| Compound | System | Functional | Remark | Energy of the transition state relative to the gas-phase reactant [eV] |
|---|---|---|---|---|
| reaction Ru(cymene)(tmm)* → Ru(cyclo[C(C(CH3)2)CHCHC(CH3)CHCH])(tmm)* + H* on Ru(0001) precovered with 1.9 tmm per nm² | 1.59 nm² cell, cymene: p-cymene, tmm: trimethylenemethane | optB88-vdW//rev-vdW-DF2 | the same calculation in rev-vdW-DF2 missed its lab check on clean surfaces' barriers; the barrier may be too high, as the path starts above the reactants' lowest state; any barrier to entering the layer is left out | 0.13 |
| surface reaction MoF6* → MoF5* + F* over Si-terminated Mo3Si(110) with a preadsorbed F density of 14.8 per nm² | cell cross-section 1.35 nm^2 | RPBE//rev-vdW-DF2 | the layer has a lower arrangement that the search missed; the saddle has no imaginary mode on a rigid slab; the surface itself rearranges; the layer rearranges into a higher form than its reference, and a lower one may exist; may include a further rebuilding of the surface; any barrier to entering the layer is left out | 1.14 |
| elementary step HCOOH(ad) → CHOH(ad) + O(ad) on acac-modified Mo(321) (ligand density 1.8 nm⁻²) | 1.67 nm² cell, acac: acetylacetonate | optB88-vdW//rev-vdW-DF2 | the same calculation in rev-vdW-DF2 missed its lab check on clean surfaces' barriers; the layer has a lower arrangement that the search missed; any barrier to entering the layer is left out | -1.12 |
| SiHCl3* → SiHCl2* + Cl* reaction on dmap-precovered (1.9 dmap/nm²) NiSi(111) with Ni/Si termination | 1.54 nm² cell, dmap: 1-dimethylamino-2-propoxide | rev-vdW-DF2 | this method missed its lab check on clean surfaces' barriers; the layer has a lower arrangement that the search missed; any barrier to entering the layer is left out; the saddle is mainly another motion than the bond's breaking | 0.05 |
| the reaction AlH(CH3)2* → Al(CH3)2* + H* on Al/Rh-terminated RhAl(110) precovered with 7.9 CH3 per nm² | 1.01 nm² cell | RPBE//rev-vdW-DF2 | the surface itself rearranges; the layer rearranges into a higher form than its reference, and a lower one may exist; any barrier to entering the layer is left out | 1.26 |
| elementary step CH3CH2OH* → CH3CHOH* + H* on CH2CHCH2-covered Ir(111) with 2.9 preadsorbed CH2CHCH2 per nm² | cell cross-section 1.03 nm^2 | RPBE//rev-vdW-DF2 | any barrier to entering the layer is left out | 1.80 |
| CH3OH* → CH2OH* + H* on Rh(111) with 2.5 nm⁻² of preadsorbed N,N'-dimethylacetamidinate | 1.57 nm² cell, Me-amd: N,N'-dimethylacetamidinate | RPBE//rev-vdW-DF2 | any barrier to entering the layer is left out | 1.13 |
| reaction Ru(acac)2(CO)2* → Ru(acac)2(CO)* + CO* on Al-terminated RuAl(100) precovered with 2.5 CH3 per nm² | 1.61 nm² cell, acac: acetylacetonate | RPBE//rev-vdW-DF2 | any barrier to entering the layer is left out | -0.62 |
| the reaction Ta(CH3)3Cl2* → Ta(CH2)(CH3)2Cl2* + H* on Al-terminated Al3Ta(110) precovered with 7.2 Cl per nm² | 1.4 nm² cell | r2SCAN+rVV10//rev-vdW-DF2 | the same calculation in rev-vdW-DF2 missed its lab check on clean surfaces' barriers; the layer has a lower arrangement that the search missed; the surface itself rearranges; counts from the reactant's rearranged layer; may include a further rebuilding of the surface; a lower path may have been missed | 0.95 |
| reaction SiH3N(CH3)2* → SiH2N(CH3)2* + H* on Si-terminated PtSi(011) (axes b < a < c) precovered with 3.8 N(CH3)2 per nm² | cell cross-section 1.58 nm^2 | rev-vdW-DF2 | this method missed its lab check on clean surfaces' barriers; any barrier to entering the layer is left out | -0.11 |
| reaction HI* → H* + I* on Si-terminated NbSi2(10-12) precovered with 5.2 I per nm² | cell cross-section 1.53 nm^2 | RPBE//rev-vdW-DF2 | the surface itself rearranges; any barrier to entering the layer is left out; the saddle is mainly another motion than the bond's breaking | 0.25 |
| SiH3N(CH3)2* → N(CH3)2* + SiH3* step on Si-terminated C54 TiSi2(111) at an I pre-coverage of 5.9 nm⁻² | cell cross-section 1.36 nm^2 | RPBE//rev-vdW-DF2 | the layer has a lower arrangement that the search missed; the surface itself rearranges; any barrier to entering the layer is left out | 1.94 |